With HSE06, we obtain for V4O3F5 [Cm] a calculated minimum direct band gap of 1.10 eV. Calculations on RaCrP$_{2}$O$_{8}$ [C2/m] with r²SCAN+U yield a calculated minimum direct band gap of 0.32 eV and a calculated E$_{gap}$ with SO coupling of 0.15 eV. With r²SCAN+rVV10, we obtain for C$_{28}$H$_{28}$CdCl$_{2}$N$_{8}$ [P$\bar{1}$] a calculated minimum direct band gap of 4.06 eV. Calculations on HfFeCsS$_{3}$ [P$\bar{1}$] with HSE06 yield a calculated minimum direct band gap of 0.90 eV and a calculated E$_{gap}$ with SO coupling of 0.89 eV. Calculations on V3AsO9 [Cc] with HSE06 yield a calculated minimum direct band gap of 3.40 eV and a calculated E$_{gap}$ with SO coupling of 3.40 eV. With HSE06, we obtain for Cs$_{2}$Al$_{2}$O$_{7}$H$_{6}$ [Aea2] a calculated minimum direct band gap of 6.37 eV and a calculated E$_{gap}$ with SO coupling of 6.37 eV. Calculations on CaTeO4 [P21/c] with HSE06 yield a calculated minimum direct band gap of 3.68 eV, a calculated E$_{gap}$ with SO coupling of 3.51 eV and a calculated lowest direct bandgap including spin-orbit interaction of 3.68 eV. Calculations on TlErSe2 [R-3m] with HSE06 (remark: 4f levels left out) yield a calculated minimum direct band gap of 2.54 eV, a calculated E$_{gap}$ with SO coupling of 1.50 eV and a calculated lowest direct bandgap including spin-orbit interaction of 2.38 eV. With HSE06, we obtain for MgSi$_{23}$ [Pm$\bar{3}$n] a calculated minimum direct band gap of 0.14 eV, a calculated E$_{gap}$ with SO coupling of 0.12 eV and a calculated lowest direct bandgap including spin-orbit interaction of 0.12 eV. With r²SCAN, we obtain for Er3Ga5O12 [Ia-3d] (remark: 4f levels left out) a calculated minimum direct band gap of 4.24 eV. With HSE06, we obtain for CaCu$_{2}$P$_{4}$O$_{14}$ [P$\bar{1}$] a calculated minimum direct band gap of 2.24 eV and a calculated E$_{gap}$ with SO coupling of 2.16 eV. Calculations on C$_{6}$H$_{16}$N$_{2}$O$_{7}$P$_{2}$Zn [P$\bar{1}$] with HSE06 yield a calculated minimum direct band gap of 7.00 eV and a calculated E$_{gap}$ with SO coupling of 6.84 eV.